| Crystal | Symmetry | System | Theory | Remark | Result |
|---|---|---|---|---|---|
| monoclinic ZrO2 | P21/c | Cl on O's site next to La on Zr's site, charge -1, spin 1/2, on the O site with 3 Zr at a mean 2.09 Å, about C1 symmetry, nucleus: Cl with 2 Zr at 2.46 to 2.49 Å, 2 O at 2.60 to 2.67 Å and 1 La at 2.78 Å, part of the defect, 2.49 Å from the atom with the most spin | DD-PBE0 on HSE06 geometries | - | Voronoi spin population of the atom 0.014 electrons |
| zinc-blende Si0.5Ge0.5 | - | Ni substituting for Si (Ni_Si), an ordered alloy, charge +1, spin 1/2, about C3v symmetry, nucleus: Si with 4 Ge at 2.40 to 2.41 Å, 3.91 Å from the atom with the most spin, mean of 3 alike | r2SCAN on HSE06 geometries | sensitive to the k-mesh | Voronoi spin population of the atom 0.018 electrons |
| diamond cubic Si | Fd-3m | complex of interstitial Li and a substitutional Au dopant (Li_i–Au_Si), charge +1, spin 3/2, about C3v symmetry, nucleus: Au with 4 Si at 2.42 to 2.47 Å and 1 Li at 2.47 Å, part of the defect and with the most spin | r2SCAN on HSE06 geometries | the ground state is unsure | Voronoi spin population of the atom 0.419 electrons |
| baddeleyite-type HfO2 | - | complex of N substituting for O and Ca substituting for Hf (N_O–Ca_Hf), charge +1, spin 1, on the O site with 3 Hf at a mean 2.08 Å, about C1 symmetry, nucleus: Hf with 7 O at 2.03 to 2.36 Å, 3.13 Å from the atom with the most spin | HSE | - | Voronoi spin population of the atom 0.014 electrons; s contribution to the site's PAW-sphere spin magnetisation 0.001 electrons; p-orbital spin population in the atom's PAW sphere 0.002 electrons; d contribution to the site's PAW-sphere spin magnetisation 0.009 electrons |
| HfSiO4 | I41/amd | complex of interstitial H and La substituting for Hf (H_i–La_Hf), charge +1, spin 1/2, about C1 symmetry, nucleus: Si with 4 O at 1.60 to 1.65 Å, 1.65 Å from the atom with the most spin | DD-PBE0 on HSE06 geometries | the defect's images may have set the spin's place | Voronoi spin population of the atom -0.007 electrons |
| 3C-SiC | F-43m | Ru substituting for Si (Ru_Si), 3C polytype, charge +1, spin 1/2, about D2d symmetry, nucleus: Si with 4 C at 1.88 to 1.90 Å, 3.12 Å from the atom with the most spin, mean of 8 alike | r2SCAN on HSE06 geometries | - | Voronoi spin population of the atom 0.005 electrons |
| zinc-blende InP | F-43m | Se on P's site next to a vacancy of In, charge -1, spin 1/2, about Cs symmetry, nucleus: In with 4 P at 2.53 to 2.60 Å, 6.39 Å from the atom with the most spin, mean of 2 alike | DD-PBE0 on HSE06 geometries | - | Voronoi spin population of the atom 0.007 electrons |
| sinoite (Si2N2O) | - | Co substituting for Si (Co_Si), charge -1, spin 2, about C1 symmetry, nucleus: Co with 1 O at 1.79 Å and 3 N at 1.88 Å, part of the defect and with the most spin | DD-PBE0 on HSE06 geometries | - | Voronoi spin population of the atom 3.137 electrons |
| quartz (SiO2) | P3221 | complex of S substituting for O and Al substituting for Si (S_O–Al_Si), charge +2, spin 1/2, about C1 symmetry, nucleus: Si with 3 O at 1.58 to 1.59 Å and 1 S at 2.35 Å, 2.35 Å from the atom with the most spin | PBEsol on HSE06 geometries | - | Voronoi spin population of the atom 0.003 electrons |
| β-Si3N4 | - | complex of Ti substituting for Si and P substituting for Si (Ti_Si–P_Si), charge -2, spin 1/2, about C1 symmetry, nucleus: P with 3 N at 1.66 to 1.77 Å, part of the defect, 3.25 Å from the atom with the most spin | PBEsol on HSE06 geometries | - | Voronoi spin population of the atom 0.018 electrons |
| hexagonal BN | - | complex of Si substituting for B and antisite B on the N sublattice (Si_B–B_N), at the measured lattice, charge 0, spin 1/2, about Cs symmetry, nucleus: Si with 2 N at 1.66 Å and 1 B at 1.76 Å, part of the defect, 1.76 Å from the atom with the most spin | PBEsol on HSE06 geometries | - | Voronoi spin population of the atom 0.108 electrons |
| ZrSiO4 | I41/amd | P on Si's site, charge -2, spin 1/2, about C1 symmetry, nucleus: P with 3 O at 1.65 to 1.83 Å and 1 Si at 2.45 Å, part of the defect and with the most spin | HSE | this charge is never the stable one | Voronoi spin population of the atom 0.492 electrons; s contribution to the site's PAW-sphere spin magnetisation 0.085 electrons; p-orbital spin population in the atom's PAW sphere 0.249 electrons; d contribution to the site's PAW-sphere spin magnetisation 0.024 electrons |